DFT results

| crystal | case | method | remark | result |
|---|---|---|---|---|
| Si-doped m-ZrO₂ (P21/c), 6.25 cat% Si | clamped to the polar phase's (001) plane at -3% biaxial strain, in its own lowest orientation, one quasi-random Zr30Si2O64 cell | r²SCAN+rVV10 | - | effective coordination number of silicon 4.9; average bond length lav of Si 1.768 Å; effective coordination number of zirconium 6.3; average bond length lav of Zr 2.109 Å; effective coordination number of oxygen 3.1; average bond length lav of O 2.071 Å |
| Ca and Si co-doped wurtzite Al₀.₇₅Sc₀.₂₅N (2.08% and 2.08% of cation sites, respectively) | stress-free, one quasi-random Al34Sc12SiCaN48 cell | r²SCAN+rVV10 | - | effective coordination number of silicon 4.0; average bond length lav of Si 1.788 Å; effective coordination number of nitrogen 3.7; average bond length lav of N 1.928 Å |
| Si:HfO₂ in the non-polar Pbcn phase, 6.25% Si on cation sites | clamped to the polar phase's (001) plane at -1% biaxial strain, in its own lowest orientation, one quasi-random Hf30Si2O64 cell | r²SCAN+rVV10 | - | effective coordination number of silicon 5.9; average bond length lav of Si 1.840 Å; effective coordination number of hafnium 5.8; average bond length lav of Hf 2.090 Å; effective coordination number of oxygen 2.8; average bond length lav of O 2.062 Å |
| (110)-oriented TiO₂/SiO₂ superlattice in the rutile structure | 1 and 1 cation planes in turn, stress-free, space group Pmm2 | r²SCAN+rVV10 | not checked against measurements | Si effective coordination number 5.9; maximum Si displacement from the ideal position 0.01 Å; maximum O displacement from the ideal position 0.11 Å |
| Si-doped m-ZrO₂ (P21/c), 12.5 cat% Si | stress-free, one quasi-random Zr28Si4O64 cell | r²SCAN+rVV10 | the monoclinic phase is strongly distorted; a more distorted form of the stress-free monoclinic phase is lower | effective coordination number of silicon 4.4; average bond length lav of Si 1.705 Å; effective coordination number of zirconium 6.3; average bond length lav of Zr 2.122 Å; effective coordination number of oxygen 2.7; average bond length lav of O 2.017 Å |
| Hf₀.₅Zr₀.₅O₂:Si (Pca2₁, Si on 3.12% of cation sites) | stress-free, one quasi-random Zr16Hf15SiO64 cell | r²SCAN+rVV10 | - | effective coordination number of silicon 4.6; average bond length lav of Si 1.757 Å; effective coordination number of hafnium 6.7; average bond length lav of Hf 2.129 Å; effective coordination number of zirconium 6.7; average bond length lav of Zr 2.144 Å |
| Zn-Si codoped zincblende Al₀.₇₅Sc₀.₂₅N with 2.08% and 2.08% of the cations replaced, respectively | stress-free, one quasi-random Al34Sc12SiZnN48 cell | r²SCAN+rVV10 | - | effective coordination number of silicon 4.0; average bond length lav of Si 1.787 Å; effective coordination number of nitrogen 3.8; average bond length lav of N 1.930 Å |
| Zn and Si co-doped wurtzite Al₀.₆₇Sc₀.₃₃N (2.08% and 2.08% of cation sites, respectively) | stress-free, one quasi-random Al30Sc16SiZnN48 cell | r²SCAN+rVV10 | - | effective coordination number of silicon 4.0; average bond length lav of Si 1.791 Å; effective coordination number of nitrogen 3.8; average bond length lav of N 1.942 Å |